crystal, space group, theory, result
RbHC4O4Cl6, "C2/c, No. 15", r2SCAN+rVV10, electron effective mass in a direction tilted 3 degrees from the c axis 2.2 m₀; electron effective mass along the b axis 2.9 m₀; CB effective mass me* at 3° from the a* direction 7.2 m₀
Br2Cl3Np, "Imm2, No. 44", r2SCAN+rVV10, effective mass of electrons along the crystallographic c axis 7.0 m₀; electron effective mass along the b axis 16 m₀; electron effective mass along the a axis 29 m₀
CrNp2Rb3S6, "C2/m, No. 12", r2SCAN+rVV10, electron effective mass along the a axis 2.1 m₀; electron effective mass along the b axis 4.6 m₀
F8H2PbPt, "C2/m, No. 12", r2SCAN+rVV10, effective mass of electrons along the crystallographic c axis 1.1 m₀; electron effective mass along the b axis 1.5 m₀; effective electron mass along a* 12 m₀
C15H18N2O2S, "P-1, No. 2", r2SCAN+rVV10, electron effective mass along a direction 13° from [100] 10 m₀; conduction-band effective mass 13° off the ac-plane normal 38 m₀
CsRbBe2As2, Cm, r2SCAN+rVV10, electron effective mass along the b axis 0.45 m₀; effective electron mass at 10° to the [101] direction 0.80 m₀; electron effective mass in a direction tilted 21 degrees from the c axis 3.1 m₀
Ac5O12Ru2, "C2/m, No. 12", r2SCAN, electron effective mass along the b axis 5.9 m₀
CaMoN2O, "P1, No. 1", r2SCAN, electron effective mass along a direction 5° from [100] 0.42 m₀; effective electron mass at 4° to the [1−1−1] direction 0.79 m₀; conduction-band effective mass 27° off the ac-plane normal 10 m₀